Simulation summary

With r2SCAN+rVV10, we obtain for Rh on Cd's site in wurtzite CdS in P63mc a Bader charge on Rh for defect charge state q = +2 of 0.66 e, a Bader charge on Rh for defect charge state q = +1 of 0.65 e and a Bader charge on Rh for defect charge state q = 0 of 0.62 e. Calculations on Rh on Mo's site in 2H-MoSe2 in P63/mmc with r2SCAN+rVV10 (remark: this charge state isn't settled) yield a Bader charge on Rh for defect charge state q = +2 of 0.18 e, a Bader charge on Rh for defect charge state q = +1 of 0.16 e and a Bader charge on Rh for defect charge state q = -2 of 0.12 e. Calculations on Rh substituting for Hf (Rh_Hf) in tetragonal hafnia with r²SCAN yield a Bader charge on Rh for defect charge state q = -3 of 0.51 e. Calculations on Rh substituting for Ge (Rh_Ge) in Ge4Se3S in P-1 (an ordered alloy, on the 2i site with 1 S + 2 Se neighbours at a mean 2.53 Å) with r2SCAN+rVV10 (remark: this charge state isn't settled) yield a Bader charge on Rh for defect charge state q = -1 of 0.04 e.